bixbyite In2O3, H in an interstitial position next to O-site C, spin magnetic moments of 1 and 0 μB in charge states 0 and -1, respectively by HISS (remark: one charge is never the lowest (negative U); such values missed their lab check) → vertical photoionization energy (electron release from charge -1) 1.73 eV
clean Si-Co-Si trilayer-terminated CoSi2(111), N atom (bonded to 2 N, and to Co of the surface) of intact adsorbed benzotriazole, coverage = 0.91/nm2 by r2SCAN ΔSCF on r2SCAN+rVV10 geometries (remark: not checked against measurements) → core-level N 1s binding-energy shift (relative to N bonded to 2 N in gaseous benzotriazole, after adding the adsorbate-free surface's work function) -0.33 eV, initial-state part of the N 1s shift (relative to N bonded to 2 N in gaseous benzotriazole, after adding the adsorbate-free surface's work function) 3.43 eV, final-state (screening) part of the N 1s shift (relative to N bonded to 2 N in gaseous benzotriazole, after adding the adsorbate-free surface's work function) -3.76 eV
Ta2C [P-3m1], O trapped at a vacancy of C, O coordinated by 6 Ta, vacancy formation energy included, O referenced to O2 gas and removed C to elemental C by r²SCAN (remark: not checked against measurements) → solution energy (without zero-point energy) -1.14 eV, solution energy (with zero-point energy) -1.12 eV
the aqueous oxidation of the Al-P bond of Al(OH)2(H2O)-PH2 (a cluster model of AlP) by H2O2, 3 further explicit waters, etchant at 1 mol/L, multistep oxidation by DLPNO-CCSD(T)/CBS//B3LYP-D4 plus ωB97M-V/SMD solvation (remark: this method missed its lab check; includes the metal's uptake of water; the metal may hold too few waters) → Gibbs energy of the third intermediate relative to the separated reactants (with the bond whole and a new group other than water on the metal, 25 °C) -41.4 kJ/mol, Gibbs energy of the fourth transition state relative to the separated reactants (P-O forms, Al-P breaks, O-O breaks and H transfer, 25 °C) 18.9 kJ/mol, Gibbs energy of the product complex relative to the separated reactants (25 °C) -427.1 kJ/mol
tetragonal PbZr0.5Ti0.5O3(001) thin film (space group P4mm) with chromium (001) top and bottom electrodes shorted together, 16 cation planes thick, ending in (Zr,Ti)O2 below and PbO above, ordered alloy, bcc Cr strained to fit the film, abrupt single-domain model, polarized away from the top interface by PBEsol on r2SCAN+rVV10 geometries (remark: not checked against measurements; sensitive to spin; carriers spilled into the film in r2SCAN+rVV10, so barriers and fields reflect a pinned band edge, not the interface) → out-of-plane electric field in the film (negative if it opposes the polarization) -0.8 MV/cm
SiH3 adsorbed on Ru/Si-terminated CsCl-type RuSi(110) precovered with 12.3 O per nm², 0.97 nm² cell by r2SCAN+rVV10//rev-vdW-DF2 (remark: the same calculation in rev-vdW-DF2 missed its lab check on clean surfaces; the surface itself rearranges; the layer rearranges into a lower form than its reference; the search may have missed a lower arrangement of the layer; may include a further rebuilding of the surface) → formation energy (against SiH4(g) and H2(g)) -0.27 eV, change in adsorption energy from the clean surface (positive if weaker) 1.19 eV
α-cristobalite SiO2 (101) with a trimethylsiloxy grafting density of 2.4 nm⁻² and a surface OH density of 2.4 nm⁻², O atom (in a molecule with no bond to the surface; bonded to C; accepting an H bond from O) of intact adsorbed butanal, coverage = 0.61/nm2 by r2SCAN ΔSCF on r2SCAN+rVV10 geometries (remark: not checked against measurements; one of several forms of this termination; at best metastable, as a reacted form is lower; less sure, as electrons probably drifted into a level that the hole pulls down) → core-level O 1s binding-energy shift (relative to O bonded to C in gaseous butanal) -0.72 eV, final-state (screening) part of the O 1s shift (relative to O bonded to C in gaseous butanal) -1.23 eV
rutile (TiO2), Ti-site Ir, spin magnetic moments of 1 and 0 μB in charge states 0 and -1, respectively by HISS (remark: depends on the cell's size) → mass-weighted displacement ΔQ between the charge states (0/-1) 1.10 amu^½ Å, largest displacement of an atom between the charge states (0/-1) 0.07 Å
OsSi [Pm-3m], vacancy on the Si sublattice next to O in an interstitial position by RPBE (remark: not checked against measurements) → formation energy relative to that of O on Si's site -0.07 eV, formation energy relative to that of O's most stable site (extreme Os-rich limit, where a native defect costs no energy) 0.00 eV, formation energy relative to that of O's most stable site (extreme Si-rich limit, where a native defect costs no energy) 3.57 eV, formation energy relative to that of O's most stable site (chemical potentials midway between their two extremes) 1.69 eV
bare GaAs(110), Mo atom (bonded to 6 F, and to As of the surface) of intact adsorbed MoF6, coverage 0.74 per nm² by r2SCAN ΔSCF on r2SCAN+rVV10 geometries (remark: not checked against measurements; less sure, as electrons probably drifted into a level that the hole pulls down; functionals disagree widely; less sure for a transition metal in a compound) → core-level Mo 3d5/2 binding-energy shift (relative to Mo bonded to 6 F in gaseous MoF6) -6.04 eV, final-state (screening) part of the Mo 3d5/2 shift (relative to Mo bonded to 6 F in gaseous MoF6) -4.44 eV
transition state in the aqueous oxidation of the Si-H bond of SiH3-H by H2O2 with HF, 3 further explicit waters, etchant at 1 mol/L, its parts already together, one-step oxidation; at this point: Si-O forms, H-O forms, Si-H breaks, O-O breaks and 4 H transfers by ωB97M-V/SMD//B3LYP-D4 → Si-H Wiberg bond order (bond to the leaving group) 0.69, intrinsic atomic orbital charge on the central Si 0.74 e, intrinsic atomic orbital charge on the leaving H -0.14 e, Si-O Wiberg bond order (forming bond) 0.40
GaAs (F-43m) with Hf on 6.25% of the Ga sites (1.4×10²¹ cm⁻³), periodic array of neutral dopants, at the undoped r2SCAN lattice, no spin-orbit coupling by TASK on r2SCAN geometries (remark: not checked against measurements) → band velocity relative to the undoped band's (corrected for the array's band folding, conduction band, at the level that one electron per dopant would reach) 0.86, spectral weight kept by the unfolded band (conduction band, at the level that one electron per dopant would reach) 63 %, share of the band on Hf (conduction band, at the level that one electron per dopant would reach) 14 %, share of the band on the replaced atom before doping (conduction band, at the level that one electron per dopant would reach) 3.7 %
diamond (Fd-3m) with Ge_C defects at a concentration of 1.4×10²¹ cm⁻³ (site fraction 0.781%), non-SOC calculation, ordered array of neutral impurities, host at its undoped r2SCAN lattice constants by TASK on r2SCAN geometries (remark: not checked against measurements) → band velocity relative to the undoped band's (corrected for the array's band folding, conduction band, at the level that one electron per dopant would reach) 1, spectral weight kept by the unfolded band (conduction band, at the level that one electron per dopant would reach) 94 %, share of the band on Ge (conduction band, at the level that one electron per dopant would reach) 1.2 %, share of the band on the replaced atom before doping (conduction band, at the level that one electron per dopant would reach) 0.8 %
bare θ-TaN(0001), ending in Ta, ordered monolayer of the amine C6H7N (R-NH2 → RNH2*, R = phenyl), molecules packed at 4.48 per nm², 2 to a cell by BEEF-vdW on rev-vdW-DF2 geometries (remark: this kind of calculation missed its lab check; such changes were mostly too negative; a ring has leant over, and binds through its carbons) → change in work function on coating -2.21 eV
GaF3(01-12) with one added GaF3 unit, added Ga atom (originally bonded to 6 F) carrying 2 NH3, 2.01 nm² cell by r2SCAN+rVV10 (remark: a state may be metastable) → Bader charge of the Ga atom 2.04 e, total Bader charge of the ligands 0.39 e, outward displacement of the Ga atom 0.58 Å, length of the Ga atom's shortest bond to the surface 1.96 Å, number of the Ga atom's remaining bonds to the surface 2
AlGa7As8 [F-43m], Ga-site Ti, ordered alloy, 24g site, 4 As neighbours at a mean 2.46 Å by r²SCAN → distance from the Ti atom to its nearest neighbour, As (charge +1) 2.48 Å, displacement of the Ti atom from the lattice site (charge +1) 0.07 Å, distance from the Ti atom to its nearest neighbour, As (charge 0) 2.50 Å, displacement of the Ti atom from the lattice site (charge 0) 0.05 Å, distance from the Ti atom to its nearest neighbour, As (charge -1) 2.52 Å, displacement of the Ti atom from the lattice site (charge -1) 0.02 Å